DFT results

[rev-vdW-DF2] FeSe (iron(II) selenide) [P4/nmm], isolated sheet, layer number N = 1 (remark: doubtful): average nearest-neighbor distance = 2.300 Å, out-of-plane distance between the outermost atoms = 2.816 Å, a = 3.636 Å
[PBEsol] (100)-oriented FeMoSi2 surface [P2_1], d_slab = 9.3 Å: average nearest-neighbor distance = 2.346 Å, height difference between the highest and lowest nuclei in the film = 8.151 Å, minimum atomic pair distance r_min = 2.257 Å
[PBE] (0001)-oriented MnFe2 surface [P-3m1], d_slab = 4.9 Å: average nearest-neighbor distance = 2.270 Å, height difference between the highest and lowest nuclei in the film = 3.589 Å, minimum atomic pair distance r_min = 2.021 Å
[PBEsol] (100)-oriented GaAl5 surface [C2/m], d_slab = 12.1 Å: average nearest-neighbor distance = 2.795 Å, height difference between the highest and lowest nuclei in the film = 10.15 Å, minimum atomic pair distance r_min = 2.788 Å
[PBEsol] (110)-oriented B2 cesium iodide surface, d_slab = 15.9 Å: average nearest-neighbor distance = 3.874 Å, height difference between the highest and lowest nuclei in the film = 12.75 Å, minimum atomic pair distance r_min = 3.844 Å
[PBE+D3(BJ)] PbI2 (lead(II) iodide) [P6_3mc], isolated sheet, 3-layer slab: average nearest-neighbor distance = 3.241 Å, out-of-plane distance between the outermost atoms = 17.80 Å, mean interlayer distance = 6.999 Å
[PBEsol] MgNi2P [Pnma], (100) surface, 9.6 Å film: average nearest-neighbor distance = 2.298 Å, height difference between the highest and lowest nuclei in the film = 8.953 Å, minimum atomic pair distance r_min = 2.175 Å
[PBE] (10-10)-oriented Ti4Al2CN surface [P-3m1], d_slab = 10.5 Å: average nearest-neighbor distance = 2.244 Å, height difference between the highest and lowest nuclei in the film = 9.280 Å, minimum atomic pair distance r_min = 2.019 Å